Computed values

The band of the scissor of SiH2 bonded to two Si (one mode per cell) at the reacting site after the step Si2H6(g) → Si2H5* + H* (at two bonded surface atoms (bare Si and bare Si)) on otherwise H-covered Si(110) (1.3 nm² cell) was studied in DFT-PBEsol (remark: not checked against measurements; the product may have lower forms), where its IR intensity per cell with the field normal to the surface equals 6.3 km/mol.
Within a collision-limit estimate on CCSD(T)//PBE0-D3(BJ), the gas-phase reaction BH2I → BH2 + I (remark: not checked against measurements) is found to have a log10 of an upper bound on the high-pressure rate constant in s⁻¹ at 200 °C of -23.3, a log10 of an upper bound on the high-pressure rate constant in s⁻¹ at 300 °C of -16.4 and a log10 of an upper bound on the high-pressure rate constant in s⁻¹ at 400 °C of -11.5.
Within r²SCAN+rVV10, a shorted capacitor of wurtzite AlN (0001) between Ru(0001) electrodes (6 cation planes thick, hcp Ru strained to fit the film, abrupt single-domain model, planes counted from the interface that the polarization points away from) (remark: not checked against measurements) is found to have an out-of-plane polar displacement of cations relative to anions in cation layer 1 of 0.57 Å, an out-of-plane polar displacement of cations relative to anions in cation layer 2 of 0.59 Å, an out-of-plane polar displacement of cations relative to anions in cation layer 3 of 0.59 Å, an out-of-plane polar displacement of cations relative to anions in cation layer 4 of 0.59 Å, an out-of-plane polar displacement of cations relative to anions in cation layer 5 of 0.59 Å and an out-of-plane polar displacement of cations relative to anions in cation layer 6 of 0.63 Å.
An In atom (neighbours O at 2.08, 2.13, 2.22 and 2.22 Å; H at 1.84 Å; nearest metal Zn at 2.97 Å; 1.84 Å from the defect) at an O vacancy holding one H (charge +1; as H on metal; the missing O was bonded to 4 In; nearest metals In at 2.0 Å, In at 2.2 Å, In at 2.8 Å, In at 3.0 Å and In at 3.6 Å) in a-InZnO (In:Zn = 5:1) was studied in LAK on r²SCAN geometries (remark: such values missed their lab check, which had only other elements; a learned potential made the glass), where its nuclear quadrupole interaction constant C_Q(¹¹⁵In) equals -155 MHz and its EFG asymmetry parameter η equals 0.46.
The reaction Ru(tmm)(CO)3 → Ru(tmm)(CO)2* + CO* (Ru(tmm)(CO)3 = tricarbonyl(trimethylenemethane)ruthenium) at a full inhibitor layer of bis(dimethylamino)dimethylsilane (bound by SiMe2(NMe2)2 → SiC6H17N2* + ½ H2; 2.0 per nm²), less one molecule per cell, on pristine Mo(110) (1.54 nm² cell) was studied in r²SCAN+rVV10 (remark: an unconfirmed saddle; the inhibitors move aside, over an unknown barrier), where its TS bond length of the reacting Ru–C pair equals 2.78 Å, its TS bond length of the reacting Ru–Mo pair equals 2.54 Å and its TS bond length of the reacting C–Mo pair equals 2.01 Å.
Within DFT-PBEsol, anatase TiO2 with 1 Sc for Ti and 1 F for O in 16 formula units (lowest arrangement found, stress-free, space group Pmm2) (remark: not checked against measurements) is found to have a lowest zone-center optical phonon frequency of the 48-atom cell without LO-TO splitting of 60 cm-1 and a highest zone-centre optical phonon frequency in the 48-atom cell without LO-TO splitting of 839 cm-1.
Within rev-vdW-DF2//r²SCAN+rVV10, the reaction [C5H14NSi]* + Ru(EtCp)2 → EtCp* + [C5H14NSi]Ru(EtCp)* (Ru(EtCp)2 = bis(ethylcyclopentadienyl)ruthenium) at a full inhibitor layer of (dimethylamino)trimethylsilane (bound by SiMe3(NMe2) → SiC5H14N* + ½ H2; 2.0 per nm²) on pristine W(110) (1.48 nm² cell) (remark: not checked against measurements; from a constrained structure, not a true saddle) is found to have a TS energy relative to separated reactants of 4.78 eV and an E_TS − E_IS, with the adsorbed state as initial state (IS) of 5.36 eV.
Within DFT-PBEsol, the C54 TiSi2(001) / about 10 Å of melt-quenched TiN / C54 TiSi2(001) junction (the lowest in energy of 3 small samples, listed from the bottom up, close-packed rows parallel, with a the shortest axis and c the longest) (remark: the same calculation in r2SCAN missed its lab check; a learned potential made the glass; the parted faces rebuild) is found to have a relaxed work of separation at the weakest unrelaxed cut of 2.33 J m⁻².
Within transition-state theory on rev-vdW-DF2//r²SCAN+rVV10, the reaction [C2H3O2]* + HfCl4 → Cl* + [C2H3O2]HfCl3* at a full inhibitor layer of acetic acid (bound by AcOH + OH* → C2H3O2* + H2O; 4.1 per nm²) on a-MoO₃ surface (4.1 OH nm⁻²) representing the native oxide of molybdenum (1.46 nm² cell, gas at 10 Pa) (remark: not checked against measurements; a lower path may exist; a structure isn't fully relaxed; a surface atom is drawn up, over an unknown barrier; from a constrained structure, not a true saddle; in the adsorbed product the ligand only bridges to the surface; one patch of a glass that a learned potential made; other bonds change too; the reference layer relaxed to a lower form; with estimated vibrations) is found to have a log10 k_r (reverse reaction, k_r in s⁻¹) at 250 °C of 5.9.
Within RPBE + harmonic transition-state theory on rescaled r²SCAN geometries and vibrations, Nᵢ migration in NiSi [Pnma, No. 62] (in the fastest direction, along [100]) (remark: not checked against measurements; one hop wasn't confirmed by a DFT saddle, so a barrier may be higher; reaching this path from the most stable site may cost more) is found to have a log10 of the diffusion coefficient in m²/s at 100 °C of -16.3, a log10 of the diffusion coefficient in m²/s at 400 °C of -12.1, a log10 of the diffusion coefficient in m²/s at 800 °C of -10.1, an Arrhenius activation energy E_a of diffusion at 400 °C of 0.71 eV and a log₁₀ of the diffusivity prefactor in m²/s at 400 °C of -6.8.
Within ωB97M-V//ωB97X-D3(BJ), the gas-phase dissociative ionization e⁻ + MoCp → Mo + Cp⁺ + 2 e⁻ (remark: not checked against measurements) is found to have a thermochemical onset at 0 K of 10.69 eV.
Within hybrid DFT (HSE06), Si on Hf's site next to a vacancy of O in HfO2 [Pca21] (in its lowest form at each charge) (remark: not checked against measurements) is found to have a relaxation volume for q = +2, E_F at the VBM of -2.2 Å^3, a relaxation volume for q = +2, E_F at the CBM of 0.6 Å^3, a sensitivity of the defect formation energy to biaxial tensile strain in the (001) plane, charge state +2, electron chemical potential at the VBM of 43 meV/% and a slope of defect formation energy vs. tensile strain, uniaxial stress along [100], charge +2, Fermi level at the valence band edge of -38 meV/%.
Within HSE06 (relaxed in HSE06) + transition-state theory with r²SCAN prefactors, O-vacancy defect in a-In-Ga-Zn-O of metal composition In:Ga:Zn = 1:2:1 (atomic) (171-atom sample no. 8) (remark: a learned potential made the glass; not checked against measurements; the highest saddle's energy is only estimated; corrected for the glass's own relaxation) is found to have a log D (base 10, D in cm²/s) for the +2 charge state at 100 °C of -19.2, a log D (base 10, D in cm²/s) for the +2 charge state at 200 °C of -15.5, a log D (base 10, D in cm²/s) for the +2 charge state at 300 °C of -13.0 and a log D (base 10, D in cm²/s) for the +2 charge state at 400 °C of -11.3.
Within rev-vdW-DF2//r²SCAN+rVV10, the reaction [C2H3O2]* + Ru(PhEt)(Et-chd) → [C2H3O2]Ru(PhEt)* + Et-chd (Ru(PhEt)(Et-chd) = (1-ethyl-1,4-cyclohexadiene)(ethylbenzene)ruthenium) at a full inhibitor layer of acetic acid (bound by AcOH + OH* → C2H3O2* + H2O; 3.4 per nm²), less one molecule per cell, on amorphous SiO2 with 4.1 OH per nm² (1.45 nm² cell) (remark: not checked against measurements; from a constrained structure, not a true saddle; one patch of a glass that a learned potential made; the products lie above the transition state; the slab has a lower form) is found to have a TS energy relative to separated reactants of 1.71 eV.
Within ωB97M-V//ωB97X-D3(BJ), gaseous HfF(NH2) (name: amidofluorohafnium) (remark: the spin-orbit correction may lower a closed shell slightly too much) is found to have an energy change of the cation on relaxation from the neutral geometry of -0.29 eV and a change in anion energy upon geometry optimization from the neutral structure of -0.08 eV.
Within PBE0-D3(BJ), the gas-phase reaction Hf(OiPr)4 + HF → HfF(OiPr)3 + iPrOH (remark: not checked against measurements) is found to have a molar enthalpy of reaction, Δ_rH_m, at 298 K of -45.8 kJ/mol and a reaction entropy ΔS_r (298 K, 1 bar) of 21 J/(mol K).
A surface Ru atom (bonded to O and 9 Ru, and to N of the adsorbate; 1.0 Å below the adsorbate-free surface's top heavy atom; one of 2 alike) beside the adsorbed product of the step Hf(NMe2)4 → Hf(NMe2)3* + NMe2* on Ru(0001)-(2×2) with 0.25 ML of O in hcp sites (coverage 0.99 per nm²) was studied in RPBE ΔSCF on r²SCAN+rVV10 geometries (remark: its lab check passed, but had no case like this; the product may have lower forms), where its Ru 3d5/2 BE (vs. E_F, one-point calibration to experiment) equals 280.21 eV and its Ru 3d5/2 CLS relative to the substrate component equals 0.21 eV.
Within transition-state theory on rev-vdW-DF2//r²SCAN+rVV10, pentakis(dimethylamido)tantalum adsorbed on amorphous Al2O3 with 7.2 OH per nm² (1.11 nm² cell) (remark: not checked against measurements; crowded by its periodic images; includes a rearrangement of the surface; one patch of a glass that a learned potential made; the slab has a lower form) is found to have an Arrhenius activation energy of molecular desorption at 250 °C of 1.17 eV, a log10 k_des (k_des in s⁻¹) for desorption of the intact molecule at 150 °C of 8.2, a log10 k_des (k_des in s⁻¹) for desorption of the intact molecule at 250 °C of 10.9 and a log10 k_des (k_des in s⁻¹) for desorption of the intact molecule at 350 °C of 12.7.
An ordered monolayer of the phosphonic acid C10H6F17O3P (R-PO(OH)2 → RPO3H* + ½ H2, R = 1H,1H,2H,2H-perfluorodecyl) on clean copper (111) surface (2.6 molecules per nm², 1 per cell) was studied in r²SCAN+rVV10 on rev-vdW-DF2 geometries (remark: this kind of calculation missed its lab check; such changes were mostly too negative), where its WF shift vs. uncoated substrate equals -0.95 eV.
gaseous GeFI (name: fluoroiodogermylene) was studied in binary-encounter-Bethe (BEB) theory on Hartree-Fock orbitals with an ωB97M-V threshold (remark: not checked against measurements), where its total electron-impact ionization cross section at 70 eV equals 9.17 Å², its total electron-impact ionization cross section at 100 eV equals 8.60 Å², its total electron-impact ionization cross section at 200 eV equals 6.54 Å², its total electron-impact ionization cross section at 500 eV equals 3.74 Å² and its total electron-impact ionization cross section at 1000 eV equals 2.25 Å².
Within binary-encounter-Bethe (BEB) theory on Hartree-Fock orbitals with an ωB97M-V threshold, gaseous Hacac (name: acetylacetone (enol)) is found to have a maximum total electron-impact ionization cross section of 13.7 Å².
Vacancy-assisted diffusion of substitutional gallium on lanthanum sites in A-La₂O₃ (path: the lowest for long-range travel within one plane, charge -3) was studied in DFT (r2SCAN) (remark: not checked against measurements), where its E_mig equals 1.50 eV.
Within r²SCAN+rVV10, a 4-monolayer-thick MoS₂ nanosheet in an AbA-BcB-AbA-BaB arrangement (sites lettered from the bottom, anions in capitals) (remark: not checked against measurements) is found to have an interlayer binding energy per interface of 22.12 meV/Å^2, an electrostatic potential jump from the vacuum below to the vacuum above of 0.9 mV and a 2D polarization P_z (+z upward, normal to the layers) of 0.008 pC/m.
Within HSE06 on r²SCAN geometries, a Zn atom (bonded to 4 O at 1.92 to 2.09 Å) in amorphous oxide with a metal composition of In:Ga:Zn = 4:1:1 (defect-free, quenched sample 3) (remark: such values missed their lab check; a learned potential made the glass) is found to have a nuclear quadrupole coupling constant C_Q of ⁶⁷Zn of 23.8 MHz.